Calculated properties

Task: estimate the r²SCAN+rVV10 result for a surface Ru atom (bonded to H, 6 Al and 4 Ru, and to B of the adsorbate; 0.1 Å above the adsorbate-free surface's top heavy atom; one of 2 alike) beside intact adsorbed BH3 on bare RuAl (110) substrate (adsorbed at a surface density of 1.00 × 10¹⁴ per cm²) (remark: partly dissociated, with a bond stretched by over 18%).
Answer: internuclear distance of the ruthenium-hydrogen bond 1.70 angstrom, d<sub>min</sub>(Ru–Al) 2.57 angstrom, longest Ru–Al bond 2.68 angstrom, shortest Ru–Ru bond 2.92 angstrom, longest Ru–Ru bond length 3.05 angstrom and Ru(surface)-B(adsorbate) bond distance 2.15 angstrom

Q: What does r²SCAN+rVV10 give for a surface Ru atom (bonded to H and 9 Ru, and to O of the adsorbate; level with the adsorbate-free surface's top heavy atom) beside reacted O3 (split into H2O2 (with H2 from the slab, on Ru) and O (on Ru)) on H/Ru(0001) (1 ML, fcc hollow) (adsorbed at a surface density of 0.99 × 10¹⁴ per cm²) (remark: other products may be lower)?
A: The internuclear distance of the ruthenium-hydrogen bond is 1.88 angstrom, the shortest Ru–Ru bond is 2.59 angstrom, the longest Ru–Ru bond length is 2.74 angstrom and the Ru(surface)-O(adsorbate) bond distance is 2.03 angstrom.